| formula | symmetry | system | functional | remark | electron affinity [eV] | expt. |
|---|---|---|---|---|---|---|
| 2H-InAs | - | (11-20) surface plane, 8.7 Å thin film | LDA | - | 4.4 | InAs (phase not stated): electron affinity 4.9 eV (vacuum-cleaved surface) |
| ZrO<sub>2</sub> | #137 | (1 0 0) surface plane, 7.2 Å thin film | PBEsol | - | 2.5 | ZrO2 (phase not stated): electron affinity 2.07 eV |
| Al<sub>2</sub>BN<sub>3</sub> | #36 | (1 0 0) surface plane, 13.4 Å thin film | r²SCAN+D4 | - | 1.7 | - |
| BN | P-6m2 | sheet, 3 layers | rev-vdW-DF2 | - | 1.5 | BN (cubic, F-43m): electron affinity -0.3 eV |
| ordered In<sub>0.5</sub>Ga<sub>0.5</sub>Se | #160 | nanosheet, 1 ML | revPBE+D3(BJ) | doubtful | 4.0 | - |
| ordered In<sub>0.5</sub>Ga<sub>0.5</sub>N | #156 | (11-20) surface plane, 10.1 Å thin film | PBEsol | - | 4.7 | - |
| AlNbO4 | Pbcn | (010) surface, 16.9 Å film | PBE | - | 4.1 | - |
| InAl2GaSe6 | Cm | sheet, 1 layer | LDA | doubtful | 5.5 | - |
| wurtzite BP | - | (11-20) surface plane, 4.8 Å thin film | LAK | - | 5.5 | - |
| MgGeO<sub>3</sub> | #12 | (1 0 0) surface plane, 10.7 Å thin film | LDA | - | 4.9 | - |
| ZrTiO4 | I-4m2 | (100) surface, 7.8 Å film | HSE03 | - | 3.5 | - |
| Cd2ZnS2Se | P3m1 | (11-20) surface, 8.3 Å film | PBE0@PBE | - | 3.7 | - |
| CsCNS | #62 | (1 0 0) surface plane, 11.9 Å thin film | r2SCAN | - | 0.9 | - |
| Bi<sub>2</sub>Te<sub>3</sub> | - | neutral Te vacancy (3-fold site) in a sheet, 35-atom supercell | PBE | - | 4.4 | - |
| In<sub>3</sub>P<sub>2</sub>As | #156 | (11-20) surface plane, 6.4 Å thin film | HSE06@PBE | - | 4.3 | - |
| Ba3Cd2Sb4 | C2/m | (010) surface, 4.9 Å film | LDA | - | 3.1 | - |
| InSb-I | - | (1 1 0) surface plane, 9.2 Å thin film | HSE06 | - | 3.6 | electron affinity 4.59 eV (single crystal, (110) face, photoelectric threshold minus gap) |
| ScSb<sub>3</sub>Se<sub>2</sub>Te<sub>4</sub> | - | nanosheet | r2SCAN | doubtful | 4.0 | - |
| SrH<sub>4</sub>O<sub>3</sub> | #26 | nanosheet, 1 ML | HSE06@PBE | - | 1.1 | - |
| Cd3S2Te | P-3m1 | (11-20) surface, 4.0 Å film | PBE | - | 3.7 | - |
| Cs2O6BrCl | Cm | (010) surface, 6.4 Å film | PBEsol | - | 2.0 | - |
| BiSbSeTe2 | - | neutral Te vacancy (site 3 of 4) in a sheet, 20-atom cell | PBEsol | doubtful | 4.4 | - |
| rosiaite-type CaSb<sub>2</sub>O<sub>6</sub> | - | (11-20) surface plane, 10.6 Å thin film | r2SCAN | - | 5.0 | - |
| SnO | #31 | nanosheet, 1 ML | PBE0@PBE | - | 2.3 | SnO (P4/nmm): electron affinity 3.8 eV (printed film about 4 nm thick, UPS) |